Computed values

Compound, Theory, Remark, "Desorption rate constant at 200 °C, log10(k/s⁻¹)", "Desorption rate constant at 300 °C, log10(k/s⁻¹)", "Desorption rate constant at 400 °C, log10(k/s⁻¹)"
Al(CH3)2F adsorbed on the Mo (111) facet, detailed balance with unit sticking on RPBE//rev-vdW-DF2, the same calculation in rev-vdW-DF2 missed its lab check on binding energies, -1.8, 1.7, 4.2
CH2NCCH adsorbed on the Ru (10-11) facet, detailed balance with unit sticking on RPBE//rev-vdW-DF2, the same calculation in rev-vdW-DF2 missed its lab check on binding energies, -14.7, -8.8, -4.7
CH3Cl on a C54 TiSi2(131) surface terminated by both Si and Ti atoms (indexed with a < b < c), detailed balance with unit sticking on RPBE//rev-vdW-DF2, the same calculation in rev-vdW-DF2 missed its lab check on binding energies, 12.0, 12.5, 12.8
Si-terminated hexagonal MoSi2(10-11) with adsorbed MoOI3, detailed balance with unit sticking on rev-vdW-DF2, this method missed its lab check on binding energies; the surface itself rearranges, -19.3, -12.6, -7.9